Simulation summary

Task: estimate the HSE06 on r²SCAN geometries result for an O atom (bonded to 3 Ga; 2.82 Å from the defect) (the lower in coupling of 2 such) at an O vacancy (charge 0; the missing O was bonded to 3 Ga; nearest metals Ga at 1.4 Å, Ga at 1.6 Å, Ga at 2.1 Å, Ga at 3.0 Å and Ga at 3.4 Å) in amorphous Ga2O3 (remark: such values missed their lab check; a learned potential made the glass).
Answer: quadrupole coupling C_Q of ¹⁷O 5.91 MHz

Task: estimate the HSE06 result for molybdenum substituting for dysprosium in Dy$_2$O$_3$ (Ia$\bar{3}$, No. 206) (on the 8a site with 6 O neighbours at a mean 2.28 Å).
Answer: distance from the Mo atom to its nearest neighbour, O (charge 0) 2.17 Å and displacement of the Mo atom from the lattice site (charge 0) 0.00 Å

Task: estimate the r²SCAN result for iridium in an interstitial position in quartz (SiO$_2$) (P3$_2$21, No. 154) (net spin 0 μB at charge -1 and 1 μB at charge -2, in a metastable form at charge -2) (remark: one vibration describes it poorly; one charge would lose its carrier to a band; such values missed their lab check).
Answer: Huang Rhys factor (charge -1, from the geometry of charge -2) 61, effective phonon energy (charge -1, along the -1/-2 configuration coordinate) 22 meV, effective phonon energy (charge -2, along the -1/-2 configuration coordinate) 23 meV and emission width at 0 K (hole capture at charge -2) 0.51 eV

Q: What does r²SCAN+rVV10//rev-vdW-DF2 give for the reaction RuO(CH2CHCHCH2)* → RuO* + CH2CHCHCH2* on Ru(10-11) (remark: this method puts whole depositions too far uphill)?
A: The reaction energy (each species adsorbed separately) is -0.18 eV.

Task: estimate the r²SCAN+rVV10 result for a full inhibitor layer of dichlorodimethylsilane (bound by SiMe2Cl2 → SiC2H6Cl* + Cl*) on clean TiN (100) facet (1.78 nm² cell, 1.7 molecules per nm²) (remark: its electronic state is in doubt).
Answer: diameter of the widest opening once the most weakly held molecule is removed 6.1 Å, fraction of the surface covered by the molecules' van der Waals spheres 0.71, diameter of the widest opening 3.4 Å and mean height of the molecules' top atoms above the surface 4.1 Å

Q: What does r²SCAN+rVV10 give for a vacuum-separated ZrO$_2$ (100) slab containing 4 cation planes and constructed from the non-centrosymmetric orthorhombic structure (space group Pca2_1) (polar axis c, bare) (remark: not checked against measurements; it may have no barrier to the lower form; only metastable)?
A: The polar displacement in the film's middle as a share of the bulk's (along the bulk's direction) is 66 %, the polar displacement of the cations relative to the anions in the film's middle (in-plane magnitude) is 0.197 Å and the polar displacement of the cations relative to the anions in the film's middle (out-of-plane magnitude) is 0.019 Å.

Task: estimate the r²SCAN+rVV10//rev-vdW-DF2 result for SiH$_2$N(C(CH$_3$)(NCH$_3$))(CH$_3$)* → SiHN(C(CH$_3$)(NCH$_3$))(CH$_3$)* + H* on Si-terminated RhSi(011) (MnP-type, b < a < c) (remark: the same calculation in rev-vdW-DF2 missed its lab check).
Answer: activation barrier from the adsorbed reactant 0.35 eV

Q: What does B2GP-PLYP-D3(BJ)//ωB97X-D3(BJ) give for the gas-phase dissociative ionization e⁻ + BMe(OiPr) → BMe⁺ + OiPr + 2 e⁻ (remark: not checked against measurements)?
A: The thermochemical threshold energy at 0 K is 13.48 eV.